Computed values

Within r2SCAN meta-GGA, Ti2Ni4GaAl (P4/mmm) is found to have a CIELAB lightness of 76, a color coordinate a* of -5, a CIELAB b* of 4 and a CIE 1976 a,b chroma of 6.
Within r2SCAN meta-GGA, tetragonal CInMnY2 (P4/mmm, #123) is found to have a CIELAB lightness of 75, a color coordinate a* of -1, a CIELAB b* of 1 and a CIE 1976 a,b chroma of 2.
Within r2SCAN meta-GGA, La3Cu2Ga7 (R-3m) is found to have a CIELAB lightness of 83, a color coordinate a* of -2, a CIELAB b* of 1 and a CIE 1976 a,b chroma of 2.
Nb4NiC2 (Cmcm) was studied in r2SCAN meta-GGA, where its CIELAB lightness equals 77, its color coordinate a* equals 2, its CIELAB b* equals 2 and its CIE 1976 a,b chroma equals 3.
Within r2SCAN meta-GGA, cubic NbRuZn4 (F-43m, #216) is found to have a CIELAB lightness of 81, a color coordinate a* of 0.00, a CIELAB b* of 2 and a CIE 1976 a,b chroma of 2.
rhombohedral BSeZr2 (R-3m, #166) was studied in r2SCAN meta-GGA, where its CIELAB lightness equals 68, its color coordinate a* equals 3, its CIELAB b* equals 0.00 and its CIE 1976 a,b chroma equals 3.
Zr6Ni2N (C2/m) was studied in r2SCAN meta-GGA, where its CIELAB lightness equals 79, its color coordinate a* equals 0.00, its CIELAB b* equals 5 and its CIE 1976 a,b chroma equals 5.
monoclinic ordered Ca2In0.5Al0.5 (C2/c, #15) was studied in r2SCAN meta-GGA, where its CIELAB lightness equals 84, its color coordinate a* equals -1, its CIELAB b* equals 10 and its CIE 1976 a,b chroma equals 10.
Within r2SCAN meta-GGA, MgNb3Ir4 (P4/mmm) is found to have a CIELAB lightness of 80, a color coordinate a* of -2, a CIELAB b* of -1 and a CIE 1976 a,b chroma of 3.
Hf2N (Pnnm) was studied in r2SCAN meta-GGA, where its CIELAB lightness equals 70, its color coordinate a* equals 6, its CIELAB b* equals 3 and its CIE 1976 a,b chroma equals 7.
Within r2SCAN meta-GGA, trigonal C3Hf8N3S2 (P-3m1, #164) is found to have a CIELAB lightness of 81, a color coordinate a* of -3, a CIELAB b* of 12 and a CIE 1976 a,b chroma of 12.
Within r2SCAN meta-GGA, cubic AlCr4Nb (F-43m, #216) is found to have a CIELAB lightness of 84, a color coordinate a* of -3, a CIELAB b* of 3 and a CIE 1976 a,b chroma of 4.
Within r2SCAN meta-GGA, monoclinic BaPd2Si2 (C2/m, #12) is found to have a CIELAB lightness of 73, a color coordinate a* of 1, a CIELAB b* of 7 and a CIE 1976 a,b chroma of 7.
orthorhombic Cu4Ga4La3 (Immm, #71) was studied in r2SCAN meta-GGA, where its CIELAB lightness equals 74, its color coordinate a* equals 3, its CIELAB b* equals 4 and its CIE 1976 a,b chroma equals 4.
hexagonal Bi5InNb3 (P6/mmm, #191) was studied in r²SCAN+rVV10, where its CIELAB lightness equals 76, its color coordinate a* equals -1, its CIELAB b* equals -3 and its CIE 1976 a,b chroma equals 3.
Within r2SCAN meta-GGA, tetragonal GaPdSi2Sr (I-4m2, #119) is found to have a CIELAB lightness of 75, a color coordinate a* of -1, a CIELAB b* of -2 and a CIE 1976 a,b chroma of 2.
Within r2SCAN meta-GGA, monoclinic C3O2Zr6 (C2/m, #12) is found to have a CIELAB lightness of 77, a color coordinate a* of 1, a CIELAB b* of 7 and a CIE 1976 a,b chroma of 8.
Within r2SCAN meta-GGA, LaCuZnGe2 (I-4m2) is found to have a CIELAB lightness of 77, a color coordinate a* of 0.00, a CIELAB b* of -2 and a CIE 1976 a,b chroma of 2.
Ca3RhAg (Fmmm) was studied in r2SCAN meta-GGA, where its CIELAB lightness equals 80, its color coordinate a* equals 0.00, its CIELAB b* equals 6 and its CIE 1976 a,b chroma equals 6.
hexagonal DyNiZn (P-62m, #189) was studied in r2SCAN meta-GGA, where its CIELAB lightness equals 79, its color coordinate a* equals 3, its CIELAB b* equals -2 and its CIE 1976 a,b chroma equals 3.
Within r2SCAN meta-GGA, tetragonal Al4Co2GaZr (I4/mmm, #139) is found to have a CIELAB lightness of 75, a color coordinate a* of -1, a CIELAB b* of 1 and a CIE 1976 a,b chroma of 2.
cubic DyHg (Pm-3m, #221) was studied in r2SCAN meta-GGA, where its CIELAB lightness equals 75, its color coordinate a* equals 1, its CIELAB b* equals -3 and its CIE 1976 a,b chroma equals 3.
Within r2SCAN meta-GGA, tetragonal InIr5Sc4 (P4/mmm, #123) is found to have a CIELAB lightness of 76, a color coordinate a* of 2, a CIELAB b* of 15 and a CIE 1976 a,b chroma of 16.
Within r2SCAN meta-GGA, tetragonal BeTa2 (I4/mcm, #140) is found to have a CIELAB lightness of 78, a color coordinate a* of 3, a CIELAB b* of 3 and a CIE 1976 a,b chroma of 4.
Within r²SCAN+U, MnAl2AsO8 (Cmmm) is found to have a CIELAB lightness of 45, a color coordinate a* of -2, a CIELAB b* of -9 and a CIE 1976 a,b chroma of 10.
CaYbAgSi3 (Fmmm) was studied in r2SCAN meta-GGA, where its CIELAB lightness equals 71, its color coordinate a* equals 0.00, its CIELAB b* equals -4 and its CIE 1976 a,b chroma equals 4.
Within r2SCAN meta-GGA, tetragonal CaIr4P3 (P4/mmm, #123) is found to have a CIELAB lightness of 77, a color coordinate a* of 1, a CIELAB b* of -1 and a CIE 1976 a,b chroma of 1.
tetragonal RhSr2Zn5 (I4mm, #107) was studied in r2SCAN meta-GGA, where its CIELAB lightness equals 82, its color coordinate a* equals 1, its CIELAB b* equals 2 and its CIE 1976 a,b chroma equals 3.
Within r2SCAN meta-GGA, tetragonal Cu2LaSc (P4/mmm, #123) is found to have a CIELAB lightness of 76, a color coordinate a* of 1, a CIELAB b* of 0.00 and a CIE 1976 a,b chroma of 1.
tetragonal Ga5La4Sc (P4/mmm, #123) was studied in r2SCAN meta-GGA, where its CIELAB lightness equals 83, its color coordinate a* equals -1, its CIELAB b* equals 1 and its CIE 1976 a,b chroma equals 2.
orthorhombic Ni5Zn3 (Cmmm, #65) was studied in r2SCAN meta-GGA, where its CIELAB lightness equals 83, its color coordinate a* equals -2, its CIELAB b* equals 9 and its CIE 1976 a,b chroma equals 9.
tetragonal Mg3Pd12Sn (P4/mmm, #123) was studied in r2SCAN meta-GGA, where its CIELAB lightness equals 82, its color coordinate a* equals 0.00, its CIELAB b* equals -2 and its CIE 1976 a,b chroma equals 2.